{"formula": "Cs2PbF6", "sg": "P-3m1", "case": "at 6 GPa", "xc": "HSE06", "computed minimum direct energy gap [eV]": 5.952}
{"formula": "AgSb3O6", "sg": "P2/m", "xc": "MS-B86bl", "computed minimum direct energy gap [eV]": 1.190}
{"formula": "ordered Ge₀.₅Si₀.₅O₂", "sg": "Cmmm, No. 65", "xc": "HSE06", "computed minimum direct energy gap [eV]": 5.322}
{"formula": "Ba2NaAuO4", "sg": "P4/mmm", "xc": "HSE06", "computed minimum direct energy gap [eV]": 3.057, "m_h* (harmonic average over directions) [m0]": 1.214, "G_Hill [GPa]": 45.50, "modulus of elasticity (Hill average) [GPa]": 115.3, "Poisson's ratio ν_H in the Hill approximation": 0.267, "longitudinal wave velocity of the polycrystalline aggregate [km s⁻¹]": 4.543}
{"formula": "CaClI", "sg": "C2/m", "case": "at 2 GPa", "xc": "r2SCAN+D3(BJ)", "computed minimum direct energy gap [eV]": 4.450}
{"formula": "In2Al4P5Sb", "sg": "P3m1", "xc": "B3PW91", "computed minimum direct energy gap [eV]": 1.700}
{"formula": "RbNaMg₂Sb₂", "sg": "P4mm, No. 99", "xc": "HSE06", "computed minimum direct energy gap [eV]": 1.530}
{"formula": "TiClI₃", "sg": "P6₃mc, No. 186", "case": "pressure: 3 GPa", "xc": "r2SCANh", "computed minimum direct energy gap [eV]": 2.370}
{"formula": "Rb₂TlInO₄", "sg": "P2/m, No. 10", "case": "(010) plane strained biaxially by +1%", "xc": "r2SCAN0", "computed minimum direct energy gap [eV]": 3.598}
{"formula": "SnPb₂O₄", "sg": "P1, No. 1", "xc": "PBE0", "computed minimum direct energy gap [eV]": 3.674}
{"formula": "ordered Rb₁.₅K₀.₅Te", "sg": "P-4m2, No. 115", "xc": "PBEsol", "computed minimum direct energy gap [eV]": 1.953}
{"formula": "beta-BeO", "case": "(001) plane strained biaxially by +1.2%", "xc": "HSE06", "computed minimum direct energy gap [eV]": 8.958, "measured": "unstrained BeO (wurtzite, P63mc): band gap 10.63 eV (77 K, direct)"}
{"formula": "LiHg2BSe4", "sg": "I-4", "xc": "SOGGA11-X", "computed minimum direct energy gap [eV]": 3.213}
{"formula": "Ga₂Se₂Te", "sg": "I4₁md, No. 109", "case": "-4.5% equibiaxial strain in (110), other strain components zero", "xc": "HSE06", "computed minimum direct energy gap [eV]": 2.425, "E_strained − E_unstrained [meV per atom]": 22.39, "half-trace of the in-plane stress tensor (compression negative) [GPa]": -2.993}
{"formula": "YAgS2", "sg": "P-421m", "xc": "SCAN+rVV10", "computed minimum direct energy gap [eV]": 1.602}
{"formula": "CdO", "sg": "P6₃mc, No. 186", "xc": "HSE06", "computed minimum direct energy gap [eV]": 1.021, "measured": "CdO (Fm-3m): smallest direct gap 2.3 eV (approximate)"}